DFT results

Bis(diethylamino)silane adsorbed on a full inhibitor layer of aniline (bound by aniline → C6H6N* + ½ H2; 5.4 per nm²), less one molecule per cell, on bare Cu(111) (1.48 nm² cell) was studied in r2SCAN+rVV10, where its closest Si···H contact, Si of the molecule to H of an inhibitor equals 2.89 Å, its h(Si) of the precursor above the uppermost heavy atom of the unperturbed layer equals 2.3 Å and its net charge of the adsorbed molecule by Bader charge analysis equals 0.01 e.

SiH2I2 adsorbed on a full inhibitor layer of (dimethylamino)trimethylsilane (bound by SiMe3(NMe2) + H* → SiC3H9* + C2H7N; 2.8 per nm²) on amorphous SiO2 with 4.1 OH per nm² (1.45 nm² cell) was studied in r2SCAN+rVV10 (remark: one patch of a glass that a learned potential made; the slab has a lower form), where its closest Si···H contact, Si of the molecule to H of an inhibitor equals 3.02 Å, its h(Si) of the precursor above the uppermost heavy atom of the unperturbed layer equals 0.7 Å and its net charge of the adsorbed molecule by Bader charge analysis equals 0.03 e.